Q: What does RPBE ΔSCF on r2SCAN+rVV10 geometries give for a surface Mo atom (bonded to H and 10 Mo; level with the adsorbate-free surface's top heavy atom; one of 2 alike) beside reacted HF (split into F (on Mo) and H (on Mo)) on bare Mo(110) (coverage 0.89 per nm²) (remark: its lab check passed, but had no case like this; other products may be lower)?
A: The molybdenum 3d5/2 electron binding energy below the Fermi level after calibration against a single experimental peak is 227.73 eV and the ΔE_B(Mo 3d5/2) relative to the substrate line is -0.16 eV.